First-principles data

Within PET-OMat-S (machine-learned potential), Mg2HgZnTe4 [P3m1, no. 156] is found to have a VRH shear modulus G of 13.64 GPa, an E_Hill of 36.25 GPa, a second-order elastic constant C11 of 54.65 GPa, a second-order elastic constant C12 of 28.50 GPa, a second-order elastic constant C13 of 22.15 GPa and a second-order elastic constant C33 of 63.50 GPa.
Zr4RhCu [Cmmm, no. 65] was studied in MACE-MPA-0 (machine-learned potential), where its V/N equals 19 A^3/atom.
LaIrAl3 [I4mm, no. 107] (at the lattice parameters of LaIrGa3) was studied in SevenNet-0 (machine-learned potential), where its minimum optical phonon frequency ω_min at the Γ point (imaginary modes negative) equals 62.20 1/cm.
Within DFT-r2SCAN, K2CdSiS4 [I-42m, no. 121] (remark: without LO-TO splitting) is found to have a highest phonon wavenumber at q = 0 (without LO–TO splitting) of 495 1/cm.